First-principles data

amorphous InGaZnO4 (cooled at 270 K/ps), O atom (bonded to 3 Ga; 2.19 Å from the defect) at an O vacancy holding two H (charge +2; as one H on metal and a hydroxyl; the missing O was bonded to 2 In and 2 Ga; nearest metals Ga at 1.8 Å, In at 2.0 Å, Ga at 2.4 Å, In at 2.6 Å and In at 3.7 Å)
functional: LAK on r2SCAN geometries
remark: such values missed their lab check; a learned potential made the glass
¹⁷O quadrupolar coupling constant C_Q: 5.44 MHz

α-cristobalite SiO2(101) surface with 4.9 single silanol groups per nm², surface Si atom (bonded to 4 O; 2.9 Å below the surface's top heavy atom; one of 4 alike)
functional: r2SCAN ΔSCF on r2SCAN+rVV10 geometries
remark: its lab check passed, but had no case like this
Si 2p3/2 core-electron binding energy (CEBE) relative to vacuum after calibration to a single measured line: 108.63 eV